Calculated properties

[HISS] Sr4Zn [#139], Cu dopant on a Zn site (CuZn), 1 in 5: electronic density of states near the Fermi level (within about 0.4 eV) = 0.906 states/eV per atom
[DFT-r2SCAN] SrHfZr2N4 [#160], neutral Sr monovacancy (VSr), 32-atom cell, from the pure elements: energy of formation = 1.03 eV
[DFT-HSE06] Pt3Pd7 [#2], Ag dopant on a Pd site (AgPd) (site 1 of 4), 1 in 21 (remark: doubtful: it includes the strain energy of another functional's geometry): energy of substitution = -0.08 eV
[rVV10] PH4I [P4/nmm], Ge substituting for P, 1 in 8 (remark: doubtful: the moment doesn't fit the electron count, so bands are partly filled on this k-mesh): net magnetic moment of the simulation cell (spin only) = 0.853 μ_B, largest atomic spin magnetic moment = 0.068 μ_B